Formula & Space group & Theory & Result \\
\hline
Y₂CF₂ & #164 & r²SCAN+D3(BJ)-ATM & softest optical mode frequency at q = 0 (negative if unstable) 140.7 cm⁻¹; mean clamped-ion dielectric constant 6.121; n∞ (orientational average) 2.474 \\
B₂CTe & #122 & PET-OMat-S (machine-learned potential) & softest optical mode frequency at q = 0 (negative if unstable) 175.4 cm⁻¹ \\